Simulation summary

Compound, Space group, Case, Method, Remark, Result
PtSSn, #29, n-type carriers, r2SCAN + spin-orbit coupling, "The undoped crystal's own electrons and holes change the coefficient by 10 μV/K or more up to 10¹⁹ per cm³ at 900 K, and the second set's often at heavier doping and lower temperature too. Those values hang on the gap, and on giving electrons and holes the same relaxation time. r2SCAN usually makes a gap too narrow. HSE06 gives these bands a gap of 1.03 eV", peak τ-scaled power factor σS²/τ at 300 K 9.8 ×10¹⁰ W/(m K² s); peak τ-scaled power factor σS²/τ at 600 K 33 ×10¹⁰ W/(m K² s); peak τ-scaled power factor σS²/τ at 900 K 64 ×10¹⁰ W/(m K² s)
InP3Sr3, #62, -, r2SCAN+rVV10 and r2SCAN, -, average longitudinal optical (LO) phonon energy 31 meV